Computed values

BEEF-vdW run on Cd5S4Se [I-4] finished: electron effective mass = 0.12 m0
DFT-PBEsol run on In3YBi4O12 [P1] (remark: doubtful) finished: electron effective mass = 0.94 m0
DFT-r2SCAN run on HgCd5S3Te2Se [Cm] finished: electron effective mass = 0.10 m0
DFT (LDA) run on molybdenum dioxydichloride (MoO2Cl2) [Cc], two-dimensional structure, number of layers: 1 finished: electron effective mass = 0.97 m0
DFT-r2SCAN run on Ge2SnSi3C6 [P1] finished: electron effective mass = 0.34 m0
r²SCAN+rVV10 run on SnPtO4 [C2/m], sheet, 2 layers (remark: doubtful) finished: electron effective mass = 0.68 m0
MS-PBEl run on Cu2ZnI4 [I-42m] finished: electron effective mass = 0.26 m0
DFT (LDA) run on Zn2CdMgSe4 [Cm] finished: electron effective mass = 0.08 m0